When Na2MgGeO4 (Pmn21) is calculated with DFT (r2SCAN), the magnetic moment is 0.00 μB per atom. We ran DFT (PBEsol) on Ra$_3$Mg$_2$Hg (P4/mmm) and found that its magnetic moment is 0.00 μB per atom. When Zr2BTe (P63/mmc) is calculated with DFT (r2SCAN), the magnetic moment is 0.00 μB per atom. When ScN6 (P63/m) is calculated with DFT (r2SCAN), the magnetic moment is 0.00 μB per atom. We ran r2SCAN+rVV10 on CuGe$_2$O$_3$(PO$_4$) (R3) and found that its magnetic moment is 0.00 μB per atom. When calcium thiocyanate (Ca(SCN)$_2$) (P2$_1$/c) is calculated with r2SCAN+rVV10, the magnetic moment is 0.00 μB per atom. We ran r2SCAN+rVV10 on NaAgTe (P4/nmm) and found that its magnetic moment is 0.00 μB per atom. We ran r2SCAN+rVV10 on Li$_3$AuS$_2$ (R$\bar{3}$c) and found that its magnetic moment is 0.00 μB per atom.